Calculated properties

PET-MAD-S 1.6 (machine-learned potential) predicts that trigonal Pt2AuTe3 (space group P-3m1, no. 164) (remark: without LO-TO splitting) has a top optical phonon of 183 cm⁻¹.

EAM (force field) gives rhombohedral CoPt2Cu2 (space group R-3m, no. 166) (remark: without LO-TO splitting) a top optical phonon of 251 cm⁻¹.

GGA-PBEsol gives tetragonal CaInN (space group P4/nmm, no. 129) (remark: without LO-TO splitting) a top optical phonon of 634 cm⁻¹.

PET-OMat-S+D3(BJ) (machine-learned potential) gives monoclinic TiSn4S9Se (space group Cm, no. 8) (remark: without LO-TO splitting) a top optical phonon of 342 cm⁻¹.